Simulation summary

r2SCAN predicts that ordered BaIn0.75Ga0.25 (Pmm2, No. 25) has a gallium electric field gradient (Vzz) of 5.37 ×10²¹ V/m², a gallium electric field gradient (EFG) asymmetry parameter of 0.55, an abs(CQ) for Ga of 22.2 MHz and a highest ν_NQR(Ga) of 11.6 MHz.
r2SCAN+rVV10 with HSE06 band edges predicts that 1L Bi2Te3 contacted by Cd(10-10) (remark: this method failed a lab check: a barrier's change between two contacts, against spectra) has a barrier height ΦBn of -0.868 eV and a barrier height ΦBp of 1.306 eV.
HSE06 predicts that Li2HoBiS4 (P2/m) (remark: 4f levels left out) has a bandgap calculated with spin–orbit coupling (SOC) of 2.00 eV and a calculated Eg^dir (with SOC) of 2.44 eV.
r2SCAN gives the 193Ir Mössbauer spectrum of Pt3Ir2Rh3 (Immm, No. 71) a Mössbauer quadrupole splitting of iridium of 0.09 mm/s.